Computed values

Within r²SCAN, ZrTaFe2 (P4/mmm) is found to have a magnitude of the Fe spin magnetic moment with spin-orbit coupling of 1.51 μ_B.

Within r2SCAN+U, RaCr2(P2O7)2 (P-1) is found to have a magnitude of the Cr spin magnetic moment with spin-orbit coupling of 2.42 μ_B.

Within r²SCAN, Tl2TcF7 (C2/c) is found to have a magnitude of the Tc spin magnetic moment with spin-orbit coupling of 1.14 μ_B.

VNi4Pt3 (I4/mmm) was studied in r²SCAN, where its magnitude of the V spin magnetic moment with spin-orbit coupling equals 0.95 μ_B, its magnitude of the Ni spin magnetic moment with spin-orbit coupling equals 0.28 μ_B and its total ms (with SOC) equals 0.27 μB per formula unit.